Q: What does DFT-r2SCAN give for a Si₂Ge≡Ge• centre near the SiO<sub>2</sub>/relaxed Si<sub>0.5</sub>Ge<sub>0.5</sub>(001) interface (0.5 Å into the Si0.5Ge0.5 from interface 2, total charge 0, reaction: Ge-H + NH3 → Ge-NH2 + H2) (remark: one path at one site in one model; an end point may not be fully relaxed; not checked against measurements)?
A: The energy at the top of the reaction barrier, taking the isolated uncharged passivated site plus NH<sub>3</sub> in vacuum as zero is 1.44 eV and the E<sub>final</sub> − [E(isolated neutral passivated site) + E(NH<sub>3</sub>, gas)] is 1.19 eV.